Computed values

## Y2MnIr4As3 (space group P-4m2)
HSE06 results
remark: not the ground state
calculated band gap: 0.00 eV

## Cr5 Rb1 S8 (space group C2/m, monoclinic), +0.5% biaxial strain in the (001) plane
PBEsol results
magnetic moment: 1.07 μB per atom

## TaCu3 (space group Fm-3m)
TM results
density of states within about 0.2 eV of the Fermi level: 0.363 states/eV per atom
mean Fermi velocity: 4.623 10⁵ m/s

## Fe1 Nb6 Sb2 (space group P6̄2m, hexagonal)
HSE06 results
density of states within about 0.2 eV of the Fermi level: 0.508 states/eV per atom

## Cs3InF4 (space group R3m)
HSE06 results
electron effective mass: 0.64 electron masses

## As2 Ga2 O1 Rb2 (space group C2/m, monoclinic)
MACE-MPA-0 (machine-learned potential) results
bulk modulus: 28 GPa

## Cr1 Ti1 V2 (space group Fm3̄m, cubic)
r2SCAN results
bulk modulus: 184 GPa

## Hf1 S4 Se4 Sn3 (space group Pm, monoclinic)
SCAN+rVV10 results
remark: doubtful: the gap is so narrow that the bands may be crossed or inverted
calculated band gap: 0.11 eV

## C₂₀H₂₀S₂ (space group P1̄, triclinic), at 1 GPa
r2SCAN+D4 results
calculated band gap: 2.84 eV

## CoCuAs (space group F-43m)
HSE06 results
remark: doubtful: it includes the strain energy of another functional's geometry
formation energy: 0.29 eV per atom

## Ag1 Au1 Zr6 (space group Pm3̄, cubic)
HSE06 results
remark: doubtful: it includes the strain energy of another functional's geometry
formation energy: -0.16 eV per atom

## Br1 Cl2 I1 (space group P1̄, triclinic)
vdW-DF-C09 results
hole mass (harmonic mean over directions): 2.266 m_e
shear modulus (Hill average): 8.31 GPa
Young's modulus (Hill average): 21.59 GPa
Poisson's ratio (Hill average): 0.299